First-principles data

At the DFT (r2SCAN) level, AgGe2P3 (space group Cc) shows a formation enthalpy of 0.0 eV atom⁻¹.